Calculated properties

Q: What does mBEEF give for YSc2H3I6 in Cm, monoclinic (remark: doubtful: it includes the strain energy of another functional's geometry)?
A: The ΔH_mix relative to ScHI2 (R3m) and YHI2 (R3m) is 7.177 meV atom⁻¹.